Computed values

Calculations on CrWMo₂Pt₈ (space group I4/mmm) with MACE-MPA-0 (machine-learned potential) (remark: doubtful: the cell and its end members may not have kept one structure) yield an energy of mixing from WMoPt4 and CrMoPt4 in the P4/mmm structure of 1.618 meV/atom.